Calculated properties

K3AgCu2Cl8 in P-3m1 was studied in r²SCAN+rVV10, where its calculated band gap equals 0.00 eV.